Crystal, Space group, System, Theory, Remark, Result, experimental value
Ta6CrRu, No. 139, -, mBEEF, -, N(E) within ~0.4 eV of EF 0.711 states/eV per atom, -
Sr3Zn11, No. 12, -, GGA-PBEsol, -, N(E) within ~0.4 eV of EF 0.413 states/eV per atom, -
SnGe8C, No. 160, -, HSE, -, N(E) within ~0.2 eV of EF 0.051 states/eV per atom, -
Hf4Zr3C2N5, No. 8, "boron substitutional on carbon (next to 3 Hf and 3 Zr), 1 in 6", PET-OMAD-S (machine-learned potential), -, substitution energy E_sub 1.18 eV, -
La4Pt2Pd2As3P, No. 44, -, r²SCAN, -, La2PtPdP2–La2PtPdAs2 mixing energy (P-6m2 endmembers as reference) 5.152 meV/atom, -
SrPb2Te3(11-20) slab, No. 164, 6.9 Å film, HSE, -, calculated VBM–CBM gap 0.87 eV, -
ZnTe, No. 181, "beryllium substitutional on zinc, 1 in 12", GW (G0W0@r2SCAN), -, calculated widest gap in the density of states around EF 1.544 eV; calculated energy gap between occupied and unoccupied states 1.544 eV, "undoped ZnTe (phase not stated): band gap 2.26 eV (300 K, direct; zincblende and wurtzite not distinguished)"
TiFeP, P-62m, -, HSE, doubtful: it includes the strain energy of another functional's geometry, formation energy from the elements -0.70 eV/atom, -
NbCu2, P6/mmm, "Hf substituting for Nb, 1 in 12", LDA, doubtful: it includes the strain energy of another functional's geometry, substitution energy E_sub -0.61 eV, -
CoNiCu3Al5, P4mm, "neutral Al-on-Co antisite, 40-atom cell", GGA-PBEsol, -, N(E) within ~0.4 eV of EF 0.261 states/eV per atom; total magnetization of the cell 0.000 μB; largest on-site spin moment 0.000 μB, -
Mg2YGa4, C2/c, -, PET-OMat-S (machine-learned potential), -, cell volume per atom 20.1 Å^3/atom, -
BaWN3, No. 1, "carbon substitutional on nitrogen (site 6 of 6), 8.33% C", optPBE-vdW, "doubtful: the moment doesn't fit the electron count, so bands are partly filled on this k-mesh", calculated energy gap between occupied and unoccupied states 0.000 eV, -